Calculated properties

crystal & symmetry & system & method & remark & result \\
\hline
BaZrF6 & Cmme & (110) surface, 9.5 Å film & r²SCAN+D3(BJ)-ATM & - & ionization potential 8.8 eV \\
Ir$_2$TaZr (110) & No. 123 & film thickness 8.4 Å & HSE & doubtful: it includes the strain energy of another functional's geometry & surface energy 2.5 J/m² \\
Pt3TeS4Se & R3 & - & HSE06+D3 & - & calculated band gap 0.6 eV \\
SrBaSeTe (11$\bar{2}$0) & No. 160 & film thickness 11.6 Å & HSEsol & - & calculated band gap 2.2 eV \\
Hf$_4$CaS$_8$ & No. 166 & tungsten on the hafnium site (W$_\text{Hf}$) (site 1 of 2), 1/8 substitution & GGA-PBEsol & doubtful & substitution energy 3.4 eV \\
hexagonal ZrO & P-62m & (10-10) surface, 12.1 Å film & r²SCAN & - & density of states within about 0.2 eV of the Fermi level 0.469 states/eV per atom \\
RhTeCl & - & neutral antisite chlorine on the tellurium sublattice (Cl$_\text{Te}$) in a sheet, calculated in a cell of 36 atoms & GGA-PBEsol & doubtful & ionization potential 4.5 eV \\
Ni$_2$LiP$_2$ & No. 139 & - & r²SCAN+rVV10 & - & density of states within about 0.4 eV of the Fermi level 0.488 states/eV per atom \\